compound	symmetry	theory	bulk modulus K [GPa]
Sr2ScO3	P4/nmm	r2SCAN	67